{"compound": "TiNbP2", "space_group": "R3m", "method": "optPBE-vdW", "formation energy [eV/atom]": -1.01}
{"compound": "Sr-Mg-Ag compound SrMgAg", "space_group": "P4/nmm", "method": "vdW-DF3-opt2", "formation energy [eV/atom]": -0.27}
{"compound": "aluminium tantalate (AlTaO₄)", "space_group": "Cmmm", "method": "DFT-LDA", "formation energy [eV/atom]": -3.30}
{"compound": "barium magnesium silver silicide BaMgAg₂Si", "space_group": "I-4m2", "method": "DFT (PBEsol)", "formation energy [eV/atom]": -0.21}